DFT results

Compound  Space group  System  Theory  Remark  Highest phonon wavenumber at q = 0 (without LO–TO splitting) [cm-1]
Mo₃S₃Se₂Te  P3m1  -  GFN1-xTB (tight binding)  doubtful: it relaxed to a cell whose proportions differ from the given one's by over 8%; without LO-TO splitting  381
AuRaSeF  P4/nmm  ε_biax = -0.5% in the (110) plane  HSE  without LO-TO splitting  245
AgZn₂W  P4/mmm  -  GGA-PBEsol  without LO-TO splitting  214
Ga₄In₂AsP₃Sb₂  C2  at the lattice parameters of In₂Al₄AsP₃Sb₂  PET-OMat-S+D3(BJ) (machine-learned potential)  without LO-TO splitting  332
LaRbS₂  P-3m1  -  r²SCAN  without LO-TO splitting  245
LuHAt2  P63/mmc  at 4 GPa  r2SCAN+D3(BJ)  without LO-TO splitting  931
AuSnIn2  Pm  -  GGA-PBEsol  without LO-TO splitting  128
AlSr₃O₄F  I4/mcm  -  GGA-PBEsol  without LO-TO splitting  732